Computed values

HSE06 hybrid DFT run on 3C-SiC, nickel-for-silicon substitution (Ni_Si), defect charge -1, spin magnetic moment 3 μB (remark: its small supercell probably lowers the symmetry; from a small supercell, whose images affect the defect strongly) finished: on-site spring constant k_min of nickel in the most compliant direction = 15.5 eV/Å², on-site IFC of Ni (intermediate axis) = 15.5 eV/Å², largest eigenvalue of the on-site force-constant matrix of Ni = 15.8 eV/Å²
HSE06 hybrid DFT run on GaN, nickel-for-gallium substitution (Ni_Ga), charge state 0, 3 unpaired spins (remark: one k-point may split these falsely by several percent) finished: on-site spring constant k_min of nickel in the most compliant direction = 15.4 eV/Å², on-site IFC of Ni (intermediate axis) = 15.7 eV/Å², largest eigenvalue of the on-site force-constant matrix of Ni = 16.0 eV/Å²